Computed values

Crystal, Symmetry, Case, Theory, Remark, Result, experimental value
Tl9ScY2, P-3m1, -, MACE-MPA-0 (machine-learned potential), -, elastic constant C44 15.88 GPa; highest zone-centre vibration of the computed cell 112.4 cm⁻¹, -
SbInSe2Te, -, isolated sheet, HSE, -, calculated band gap 1.09 eV, -
(001)-oriented tetragonal tungsten disilicide surface, I4/mmm, 15.7 Å film, GGA-PBE, -, density of states within about 0.2 eV of the Fermi level 0.363 states/eV per atom, -
(010)-oriented SnIn5 surface, C2/m, 3.4 Å film, GGA-PBEsol, doubtful, distance between the film's outermost nuclei 1.451 Å, -
Ni3Fe2, Immm, -, EAM (force field), -, shear modulus (Hill average) 57.86 GPa; Young's modulus (Hill average) 153.4 GPa; Poisson's ratio (Hill average) 0.326; longitudinal speed of sound in a polycrystal 5.125 km/s; transverse speed of sound in a polycrystal 2.606 km/s; elastic Debye temperature 388.4 K, -
vanadium dioxide, -, "thin (100)-oriented layer, about 9 Å thick, with S for the outermost O", PBE+U, -, magnetic moment 0.36 μB/atom, -
In2SeS, P63mc, "sheet, 2 layers", r2SCAN+D3(BJ), doubtful, ionization potential 6.02 eV, -
PtTe, R-3m, "neutral Pt vacancy (V_Pt), 28-atom cell", r2SCAN+rVV10, -, density of states within about 0.4 eV of the Fermi level 0.460 states/eV per atom, -
(11-20)-oriented ZnHg4S5 surface, R3m, 8.3 Å film, PET-MAD-S 1.6 (machine-learned potential), -, surface energy 0.23 J/m2, -
(11-20)-oriented Al2BAs3 surface, P3m1, 3.8 Å film, PW91, -, ionization potential 5.36 eV, -
Al4GaYN6, Cm, "neutral N vacancy (V_N) (site 1 of 6), 36-atom cell", GGA-PBEsol, -, net spin moment of the cell 1 μB; largest spin moment on one atom 0.168 μB, -
TiYGe, P4/nmm, "neutral Ti vacancy (V_Ti), 24-atom cell, from the pure elements", rev-vdW-DF2, doubtful: it includes the strain energy of another functional's geometry, formation energy 2.31 eV, -
BiSbSeTe2, R3m, "isolated sheet, 2 layers", PBE+D3(BJ), doubtful, electron affinity 4.54 eV, -
body-centered cubic gold, -, -, PW91, doubtful, density of states within about 0.2 eV of the Fermi level 0.279 states/eV per atom, -
Ga2AlIn3P3As3, P31m, "neutral P-on-As antisite (P_As) (next to 1 Al and 3 In), 36-atom cell, from the pure elements", GGA-PBE, -, formation energy -0.22 eV, -
scotlandite (lead sulfite), -, -, GGA-PBE, -, static dielectric constant 44.8, PbSO3 (phase not stated): static permittivity = 17.9
Ru3Ti2Sc, P-3m1, -, GGA-PBEsol, -, density 8.385 g/cm³; mean distance to the nearest neighbour 2.633 Å; lattice constant a 4.354 Å; lattice constant c 5.355 Å; mean distance from Sc to its 8 nearest neighbours 2.683 Å; mean distance from Ti to its 8 nearest neighbours 2.664 Å, -
(0001)-oriented Al2Li3 surface, R-3m, 14.0 Å film, rev-vdW-DF2, -, work function 4.32 eV, -
antifluorite Mg2Ge, Fm-3m, "Ag substituting for Mg, 1 in 32", r²SCAN, doubtful, substitution energy 0.93 eV, -
HZO, P-4m2, "F substitutional on O (F_O) (next to 2 Zr), 12.5% F", GGA-PBEsol, doubtful, net spin moment of the cell 1 μB, -
Au3In2Ga4, P-3m1, "(0001) surface, 10.8 Å film", GGA-PBEsol, -, work function 4.07 eV, -
Hf3S3Te2Se, P31m, -, MACE-MPA-0 (machine-learned potential), doubtful: it includes the strain energy of another functional's geometry, formation energy -1.28 eV/atom, -
antimony sulfoiodide, Pnma, "Bi substitutional on Sb (Bi_Sb), 1 in 8", r²SCAN, -, calculated widest gap near the Fermi level 1.835 eV; calculated gap between filled and empty levels 1.835 eV, "undoped SbSI (paraelectric, Pnma): optical gap = 1.95 eV (300 K, optical absorption edge)"
Tl2O, R-3m, "sheet, 4 layers", HSE03, -, calculated smallest direct gap 1.112 eV, -